We ran DFT (PBE) on In₂GaAsSb₂ (Pm, No. 6) and found that its ΔHf is -0.15 eV atom⁻¹.
We ran DFT (PBEsol) on CoNi (R3̄m, No. 166) and found that its ΔHf is 0.01 eV atom⁻¹.
We ran PET-MAD-S 1.6 (machine-learned potential) on GeAs2S2Te2 (Imm2) and found that its ΔHf is 0.06 eV atom⁻¹.
When ordered Mg₀.₅Zn₀.₅O (R3̄m, No. 166) is calculated with DFT (PBEsol) (remark: doubtful: it includes the strain energy of another functional's geometry), the ΔHf is -2.06 eV atom⁻¹.
When Y6ScInN8 (C2/m) is calculated with PET-OMat-S (machine-learned potential), the ΔHf is -1.54 eV atom⁻¹.
When MnFe₄Co₂ (Fmm2, No. 42) is calculated with DFT (PBEsol) (remark: doubtful: it includes the strain energy of another functional's geometry), the ΔHf is 0.05 eV atom⁻¹.
We ran RPBE on MnReS₄ (P2/m, No. 10) (remark: doubtful: it includes the strain energy of another functional's geometry) and found that its ΔHf is -0.25 eV atom⁻¹.
We ran DFT (PBEsol) on Ba₂TiNbO₆ (P4/mmm, No. 123) and found that its ΔHf is -3.10 eV atom⁻¹.
We ran MACE-MPA-0 (machine-learned potential) on Sr2CuTeO6 (Fm-3m) and found that its ΔHf is -1.94 eV atom⁻¹.
We ran WC on Si2N2O (Cmc21) (remark: doubtful: it includes the strain energy of another functional's geometry) and found that its ΔHf is -1.67 eV atom⁻¹. In experiments on Si2N2O (Cmc21), the formation enthalpy is -1.84 eV/atom (sinoite, 298.15 K).
When Mn6IrNi (P-6m2) is calculated with DFT (r2SCAN) (remark: doubtful: a missing or small moment may come from starting with too little spin, or none), the ΔHf is 0.26 eV atom⁻¹.
When Ga4TeSe3 (P3m1) is calculated with DFT (PBEsol) (remark: doubtful: it includes the strain energy of another functional's geometry), the ΔHf is -0.48 eV atom⁻¹.
When Mg₂CdZnTe₄ (Cm, No. 8) is calculated with PET-OMAD-S (machine-learned potential), the ΔHf is -0.60 eV atom⁻¹.
We ran PET-OMat-S (machine-learned potential) on ZrSi₇C₅Ge₃ (Pm, No. 6) and found that its ΔHf is 0.11 eV atom⁻¹.
We ran DFT (PBE) on WSeO₆ (P4mm, No. 99) (remark: doubtful: it includes the strain energy of another functional's geometry) and found that its ΔHf is -1.02 eV atom⁻¹.
We ran PET-OMat-S (machine-learned potential) on PtCuCo (F4̄3m, No. 216) and found that its ΔHf is 0.44 eV atom⁻¹.
When ordered Mg₀.₁₂₅Cd₀.₈₇₅O (P3m1, No. 156) is calculated with DFT (PBEsol), the ΔHf is -1.20 eV atom⁻¹.
When CaFe₂SiO₆ (Cc, No. 9) is calculated with PBE+U, the ΔHf is -2.53 eV atom⁻¹.
When GeSc3SbSe7 (P3m1) is calculated with PET-OMat-S (machine-learned potential) (remark: doubtful: it includes the strain energy of another functional's geometry), the ΔHf is -1.11 eV atom⁻¹.
When Zn2PBr (P3m1) is calculated with PBE+D3(BJ), the ΔHf is -0.40 eV atom⁻¹.
We ran PET-OMat-S (machine-learned potential) on GaSiGe₂ (P2, No. 3) and found that its ΔHf is 0.25 eV atom⁻¹.
We ran DFT (PBEsol) on ordered AlAs₀.₅P₀.₅ (F4̄3m, No. 216) and found that its ΔHf is -0.50 eV atom⁻¹.
We ran DFT (PBE) on ordered AlAs₀.₅Sb₀.₅ (R3m, No. 160) and found that its ΔHf is -0.29 eV atom⁻¹.
When In₂AlSb₃ (P3m1, No. 156) is calculated with MACE-MPA-0 (machine-learned potential), the ΔHf is -0.12 eV atom⁻¹.